Calculated properties

Compound  Space group  Method  Remark  ω_max(Γ) [cm⁻¹]
Ni4In3Si3  Pm  SevenNet-0 (machine-learned potential)  doubtful: it relaxed to a cell whose proportions differ from the given one's by over 8%; without LO-TO splitting  399